Calculated properties

GGA-PBEsol gives half-Heusler TiNiGe (F-43m, #216) a shear modulus (Hill average) of 91.16 GPa, a Young's modulus (Hill average) of 230.0 GPa, an elastic constant C11 of 265.9 GPa, an elastic constant C12 of 108.5 GPa, an elastic constant C44 of 100.5 GPa and a Poisson's ratio (Hill average) of 0.262.
SevenNet-0 (machine-learned potential) predicts that trigonal HfNb2Ir9 (P-3m1, #164) has a shear modulus (Hill average) of 60.51 GPa, a Young's modulus (Hill average) of 169.9 GPa, a highest zone-centre vibration of the computed cell of 156.5 cm⁻¹, an energy of mixing from NbIr3 and HfIr3 in the Pm-3m structure of -9.329 meV/atom, a Poisson's ratio (Hill average) of 0.404 and a longitudinal speed of sound in a polycrystal of 4.455 km/s.
GGA-PBEsol gives tetragonal In2Ga3As4Sb (I-4m2, #119) a shear modulus (Hill average) of 29.83 GPa, a Young's modulus (Hill average) of 76.54 GPa, an elastic constant C11 of 102.9 GPa, an elastic constant C12 of 28.92 GPa, an elastic constant C13 of 44.66 GPa and an elastic constant C33 of 86.76 GPa.
HSE predicts that ZrGeO4 (I41/amd) has a shear modulus (Hill average) of 91.88 GPa, a Young's modulus (Hill average) of 241.2 GPa, an elastic constant C11 of 375.4 GPa, an elastic constant C12 of 81.56 GPa, an elastic constant C13 of 148.1 GPa and an elastic constant C33 of 450.6 GPa.
PET-OMat-S (machine-learned potential) gives hexagonal Y3RhGa3Si2 (P-62m, #189) a shear modulus (Hill average) of 59.05 GPa, a Young's modulus (Hill average) of 145.6 GPa, an elastic constant C11 of 146.9 GPa, an elastic constant C12 of 44.94 GPa, an elastic constant C13 of 66.50 GPa and an elastic constant C33 of 176.8 GPa.
PET-MAD-S 1.6 (machine-learned potential) gives CuAgAl2S3Te (P1) a shear modulus (Hill average) of 24.92 GPa, a Young's modulus (Hill average) of 66.08 GPa, a highest zone-centre vibration of the computed cell of 420.5 cm⁻¹, an energy of mixing from Cu2Al2S3Te and Ag2Al2S3Te in the C2 structure of 10.29 meV/atom, a Poisson's ratio (Hill average) of 0.326 and a longitudinal speed of sound in a polycrystal of 4.747 km/s.
PET-OMAD-S (machine-learned potential) predicts that tetragonal YRh2Ga2 (P4/nmm, #129) has a shear modulus (Hill average) of 25.86 GPa, a Young's modulus (Hill average) of 72.84 GPa, an elastic constant C11 of 172.7 GPa, an elastic constant C12 of 95.91 GPa, an elastic constant C13 of 119.8 GPa and an elastic constant C33 of 185.0 GPa.
PET-OMat-S+D3(BJ) (machine-learned potential) predicts that Ga4Ge4TeS3 (Pm) has a shear modulus (Hill average) of 18.99 GPa, a Young's modulus (Hill average) of 47.75 GPa, a highest zone-centre vibration of the computed cell of 311.2 cm⁻¹, an energy of mixing from GaGeTe and GaGeS in the R-3m structure of 8.961 meV/atom and a Poisson's ratio (Hill average) of 0.257.
PET-OMat-S (machine-learned potential) gives orthorhombic CoGaSn (Ima2, #46) a shear modulus (Hill average) of 45.05 GPa, a Young's modulus (Hill average) of 117.7 GPa, a highest zone-centre vibration of the computed cell of 255.7 cm⁻¹, a Poisson's ratio (Hill average) of 0.306, a longitudinal speed of sound in a polycrystal of 4.413 km/s and a transverse speed of sound in a polycrystal of 2.332 km/s.
PET-OMat-S (machine-learned potential) predicts that hexagonal Hf3Rh2NiGa3 (P-62m, #189) has a shear modulus (Hill average) of 63.39 GPa, a Young's modulus (Hill average) of 166.2 GPa, an elastic constant C11 of 223.4 GPa, an elastic constant C12 of 94.47 GPa, an elastic constant C13 of 125.2 GPa and an elastic constant C33 of 181.2 GPa.
SevenNet-l3i5 (machine-learned potential) gives triclinic CsPbInBrCl5 (P1, #1) a shear modulus (Hill average) of 3.78 GPa, a Young's modulus (Hill average) of 9.83 GPa, a highest zone-centre vibration of the computed cell of 229.2 cm⁻¹, an energy of mixing from CsPbInCl6 and CsPbInBr6 in the P312 structure of -0.744 meV/atom, a Poisson's ratio (Hill average) of 0.300 and a longitudinal speed of sound in a polycrystal of 1.997 km/s.
r2SCAN+D3(BJ) predicts that monoclinic Ga4Se3S (Cm, #8) has a shear modulus (Hill average) of 20.33 GPa, a Young's modulus (Hill average) of 50.32 GPa, an energy of mixing from GaSe and GaS in the R3m structure of 5.463 meV/atom and a Poisson's ratio (Hill average) of 0.237.
PET-OMat-S (machine-learned potential) gives Sc2ZrNiCu2Al2Ga (Amm2) (remark: doubtful: it relaxed to a cell whose proportions differ from the given one's by over 8%) a shear modulus (Hill average) of 45.11 GPa, a Young's modulus (Hill average) of 118.4 GPa, a highest zone-centre vibration of the computed cell of 311.4 cm⁻¹, an energy of mixing from Sc2ZrNiCu2Al3 and Sc2ZrNiCu2Ga3 in the Amm2 structure of -3.037 meV/atom, a Poisson's ratio (Hill average) of 0.312 and a longitudinal speed of sound in a polycrystal of 5.471 km/s.
MACE-MPA-0 (machine-learned potential) predicts that monoclinic IrNiCuAg4 (Cm, #8) has a shear modulus (Hill average) of 38.61 GPa, a Young's modulus (Hill average) of 104.8 GPa, a highest zone-centre vibration of the computed cell of 200.7 cm⁻¹, an energy of mixing from IrNiCu5 and IrNiAg5 in the Cm structure of 41.04 meV/atom, a Poisson's ratio (Hill average) of 0.357 and a longitudinal speed of sound in a polycrystal of 3.900 km/s.
rVV10 gives monoclinic Sn2Ge2S3Se5 (Pm, #6) a shear modulus (Hill average) of 16.32 GPa, a Young's modulus (Hill average) of 42.42 GPa and a Poisson's ratio (Hill average) of 0.300.
PET-OMat-S (machine-learned potential) gives orthorhombic Zr3TiNb2Sn2Pb (Amm2, #38) a shear modulus (Hill average) of 42.94 GPa, a Young's modulus (Hill average) of 115.0 GPa, a highest zone-centre vibration of the computed cell of 257.6 cm⁻¹, an energy of mixing from Zr3Ti3Sn2Pb and Zr3Nb3Sn2Pb in the P-62m structure of -5.060 meV/atom, a Poisson's ratio (Hill average) of 0.339 and a longitudinal speed of sound in a polycrystal of 4.662 km/s.